Within r2SCAN+rVV10, Na2Tl3GaBr6 in C2/m, #12 is found to have an energy above the convex hull of 65 meV atom⁻¹, an E_coh of 2.90 eV/atom, a D_calc of 5.35 g/cm³ and a formation energy per atom including spin-orbit coupling of -1.085 eV/atom.
Within r2SCAN+U, SrYMn2O6 in Pmn2_1, #31 is found to have a computed width of the forbidden gap in the insulating spin sub-band of 3.58 eV.
Within DFT-r2SCAN, CrPt8Ga2 in C2/m, #12 is found to have a shortest Pt–Ga distance of 2.52 Å and a shortest Cr–Pt distance of 2.65 Å.
SrCa2LaCo in P4/mmm, #123 was studied in DFT-r2SCAN, where its magnetic moment on the strontium atom equals 0.07 μ_B, its magnetic moment on the calcium atom equals -0.04 μ_B, its magnetic moment on the lanthanum atom equals -0.11 μ_B and its magnetic moment on the cobalt atom equals 1.02 μ_B.
Within DFT-r2SCAN, Ca2LaGa4 in Immm, #71 is found to have an interband part of Im ε(ω) at a photon energy of 0.5 eV of 19, an interband part of Im ε(ω) at a photon energy of 0.75 eV of 24, an interband part of Im ε(ω) at a photon energy of 1 eV of 24, an interband part of Im ε(ω) at a photon energy of 1.25 eV of 17, an interband part of Im ε(ω) at a photon energy of 1.5 eV of 19 and an interband part of Im ε(ω) at a photon energy of 2 eV of 17.
Within DFT-r2SCAN, PmBiO4 in C2/c, #15 is found to have an electron density-of-states effective mass of 0.38 mₑ, an effective density of states at the conduction band edge at 300 K of 6e+18 per cm³, an energy separation between the two lowest conduction bands of 1.27 eV, a mh of 4.0 mₑ, a m*_DOS,h of 4.2 mₑ and an effective density of states in the valence band at 300 K of 2.1e+20 per cm³.
Within DFT-r2SCAN, Ag2MoTe4O12 in C2/c, #15 is found to have a mean Bader basin volume V_Bader of Ag of 18.4 Å3, a mean Bader basin volume V_Bader of Mo of 9.0 Å3, a mean Bader basin volume V_Bader of Te of 17.4 Å3 and a mean Bader basin volume V_Bader of O of 14.0 Å3.
Ba2AuInTe5 in Cmc2_1, #36 was studied in r2SCAN+rVV10, where its mean Bader effective charge QB of Ba equals 1.40 e, its mean Bader effective charge QB of Au equals -0.30 e, its mean Bader effective charge QB of In equals 0.78 e and its mean Bader effective charge QB of Te equals -0.66 e.
Y2RuSn in P4/mmm, #123 was studied in DFT-r2SCAN, where its density of states at the Fermi level with spin-orbit coupling equals 0.37 per eV per atom.
LaPdGe3 in I4mm, #107 was studied in DFT-r2SCAN, where its ħω_p (intraband, unscreened) equals 4.83 eV, its minimum unscreened ħω_p over polarizations equals 2.93 eV, its energy of the lowest-lying plasmon equals 14.83 eV, its plasmonic quality factor −ε1/ε2 at 633 nm equals 0.10, its absorptance averaged over the solar spectrum in the opaque limit equals 40 % and its luminous transmittance of a 10 nm thick film equals 19 %.
BaSm2O4 in Pnma, #62 was studied in DFT-r2SCAN, where its modulus of elasticity in shear equals 55.7 GPa, its tensile modulus equals 143 GPa, its ν equals 0.29, its D_calc equals 7.19 g/cm³, its bulk modulus (K) equals 110 GPa and its elastic anisotropy (universal index) equals 0.15.
Au6SnSb2 in Fdd2 was studied in DFT-r2SCAN, where its density of states at the Fermi level with spin-orbit coupling equals 0.33 per eV per atom.